Simulation summary

formula & space group & case & theory & remark & result \\
\hline
Li$_5$NCl$_2$ & R$\bar{3}$m, No. 166 & silicon dopant on a nitrogen site (SiN), 1/4 substitution & AM05 & doubtful: the moment doesn't fit the electron count, so bands are partly filled on this k-mesh & total spin magnetic moment of the cell 0.567 μ_B; maximum spin magnetic moment on a single atom 0.117 μ_B \\
CaLaAlO$_4$ & I4mm, No. 107 & germanium dopant on an aluminum site (GeAl), 1/5 substitution & PBEsol & doubtful & total spin magnetic moment of the cell 0.108 μ_B; maximum spin magnetic moment on a single atom 0.012 μ_B \\
zincblende gallium nitride & - & tin dopant on a gallium site (SnGa), 1/16 substitution & PBEsol & doubtful & total spin magnetic moment of the cell 0.382 μ_B; maximum spin magnetic moment on a single atom 0.032 μ_B \\
cubic BaSnO3 & Pm-3m & V substituting for Sn, 1 in 8 & PBE & - & total spin magnetic moment of the cell 0.925 μ_B; maximum spin magnetic moment on a single atom 0.902 μ_B \\
W$_2$SeTe$_3$ & P3m1, No. 156 & arsenic dopant on a tellurium site (AsTe) (site 1 of 3), dopant: As, 16.7% & r2SCAN+rVV10 & doubtful & total spin magnetic moment of the cell 0.405 μ_B; maximum spin magnetic moment on a single atom 0.199 μ_B \\
GaAlN$_2$ & P3m1, No. 156 & neutral nitrogen vacancy (VN) (next to 1 Al and 3 Ga), 32 atoms per supercell & PBE & doubtful & total spin magnetic moment of the cell 0.121 μ_B; maximum spin magnetic moment on a single atom 0.017 μ_B \\
niningerite (magnesium sulfide) & - & neutral native magnesium interstitial (Mg$_\text{i}$), 54 atoms per supercell & PBE0 & doubtful & total spin magnetic moment of the cell 2 μ_B \\
pyrite iron disulfide & - & manganese dopant on an iron site (MnFe), 1/8 substitution & RPBE & - & total spin magnetic moment of the cell 1 μ_B; maximum spin magnetic moment on a single atom 1.239 μ_B \\
Al$_8$P$_3$As$_5$ & Cm, No. 8 & sulfur dopant on an arsenic site (SAs) (site 3 of 5), 1/10 substitution & PBEsol & doubtful & total spin magnetic moment of the cell 0.000 μ_B; maximum spin magnetic moment on a single atom 0.000 μ_B \\
defect chalcopyrite cadmium gallium selenide & I$\bar{4}$, No. 82 & germanium dopant on a gallium site (GeGa) (site 1 of 2), 1/10 substitution & LDA & - & total spin magnetic moment of the cell 0.926 μ_B; maximum spin magnetic moment on a single atom 0.166 μ_B \\
Cd2SeTe & P3m1 & Bi substituting for Te, 1 in 9 & HSEsol & doubtful & total spin magnetic moment of the cell 2.997 μ_B \\
TiSi$_2$O$_6$ & C2, No. 5 & fluorine dopant on an oxygen site (FO) (site 3 of 3), 1/24 substitution & PBE & - & total spin magnetic moment of the cell 1 μ_B \\
Cs$_2$LiInCl$_6$ & Fm$\bar{3}$m, No. 225 & oxygen dopant on a chlorine site (OCl), dopant: O, 16.7% & PBEsol & - & total spin magnetic moment of the cell 1 μ_B; maximum spin magnetic moment on a single atom 0.658 μ_B \\
Hf3SSe5 & P3m1 & As substituting for Se (site 4 of 5), 20% As & r²SCAN & doubtful & total spin magnetic moment of the cell 0.109 μ_B; maximum spin magnetic moment on a single atom 0.039 μ_B \\
La2Y2Lu2O9 & P3m1 & N substituting for O (next to 3 La and 1 Lu), 1 in 27 & PBE & - & total spin magnetic moment of the cell 1 μ_B; maximum spin magnetic moment on a single atom 0.469 μ_B \\
reidite (ZrSiO4) & I41/a & N substituting for O, 12.5% N & LDA & - & total spin magnetic moment of the cell 1 μ_B; maximum spin magnetic moment on a single atom 0.709 μ_B \\
Hf$_3$SnO$_8$ & Immm, No. 71 & aluminum dopant on a hafnium site (AlHf) (site 1 of 2), 1/6 substitution & mBJ & - & total spin magnetic moment of the cell 1 μ_B; maximum spin magnetic moment on a single atom 0.352 μ_B \\
In$_4$P$_3$As & I$\bar{4}$2m, No. 121 & germanium dopant on a phosphorus site (GeP) (site 1 of 2), 1/12 substitution & PBEsol & doubtful & total spin magnetic moment of the cell 0.258 μ_B; maximum spin magnetic moment on a single atom 0.029 μ_B \\
PAsO$_4$ & Pnma, No. 62 & silicon dopant on a phosphorus site (SiP), 1/8 substitution & r2SCAN+D3(BJ) & - & total spin magnetic moment of the cell 1 μ_B; maximum spin magnetic moment on a single atom 0.604 μ_B \\
CsLaNF & R3m, No. 160 & sulfur dopant on a nitrogen site (SN), 1/7 substitution & PBEsol & doubtful & total spin magnetic moment of the cell 0.408 μ_B; maximum spin magnetic moment on a single atom 0.042 μ_B \\
Zn$_3$InGaO$_6$ & R3m, No. 160 & cadmium dopant on an indium site (CdIn), 1/4 substitution & PBEsol & doubtful & total spin magnetic moment of the cell 0.376 μ_B; maximum spin magnetic moment on a single atom 0.053 μ_B \\
diamond cubic Si & Fd-3m & Al substituting for Si, 1.85% Al & PBE & doubtful & total spin magnetic moment of the cell 0.175 μ_B; maximum spin magnetic moment on a single atom 0.006 μ_B \\
KFeSe$_2$ & C2/c, No. 15 & cadmium dopant on an iron site (CdFe), 1/8 substitution & PBE & - & total spin magnetic moment of the cell 4.014 μ_B; maximum spin magnetic moment on a single atom 2.849 μ_B \\
Y$_2$Sc$_2$In$_3$N$_7$ & Imm2, No. 44 & carbon dopant on a nitrogen site (CN) (site 1 of 7), dopant: C, 14.3% & r²SCAN & doubtful: the moment doesn't fit the electron count, so bands are partly filled on this k-mesh & total spin magnetic moment of the cell 0.733 μ_B; maximum spin magnetic moment on a single atom 0.374 μ_B \\
ScGaAl2N4 & Pm & neutral N vacancy (next to 1 Al, 2 Ga and 1 Sc), 32-atom cell & LDA & doubtful: the moment doesn't fit the electron count, so bands are partly filled on this k-mesh & total spin magnetic moment of the cell 0.774 μ_B; maximum spin magnetic moment on a single atom 0.216 μ_B \\
ZnCo2S4 & I41/amd & Al substituting for Zn, 1 in 4 & LDA & doubtful & total spin magnetic moment of the cell 0.009 μ_B; maximum spin magnetic moment on a single atom 0.001 μ_B \\
CdCr2S4 & I41/amd & Fe substituting for Cd, 1 in 4 & LAK & - & total spin magnetic moment of the cell 28 μ_B; maximum spin magnetic moment on a single atom 3.472 μ_B \\
InGa6AlN8 & P-42m & neutral Ga vacancy (site 2 of 3), 32-atom cell & PBE & doubtful: the moment doesn't fit the electron count, so bands are partly filled on this k-mesh & total spin magnetic moment of the cell 1.659 μ_B; maximum spin magnetic moment on a single atom 0.422 μ_B \\
InGa3S4 & P3m1 & neutral Ga vacancy (site 2 of 3), 32-atom cell & PBE+D3(BJ) & doubtful: the moment doesn't fit the electron count, so bands are partly filled on this k-mesh & total spin magnetic moment of the cell 0.562 μ_B; maximum spin magnetic moment on a single atom 0.050 μ_B \\
InAl2BP4 & P3m1 & neutral Al vacancy (site 1 of 2), 32-atom cell & PBE & doubtful: the moment doesn't fit the electron count, so bands are partly filled on this k-mesh & total spin magnetic moment of the cell 0.544 μ_B; maximum spin magnetic moment on a single atom 0.047 μ_B \\
SiGe & P1 & neutral Ge vacancy (next to 1 Ge and 3 Si), 36-atom cell & LDA & doubtful & total spin magnetic moment of the cell 0.498 μ_B; maximum spin magnetic moment on a single atom 0.171 μ_B \\
Al6C3N2 & R-3m & Si substituting for N, 1 in 6 & SCAN & doubtful: the moment doesn't fit the electron count, so bands are partly filled on this k-mesh & total spin magnetic moment of the cell 0.761 μ_B; maximum spin magnetic moment on a single atom 0.096 μ_B \\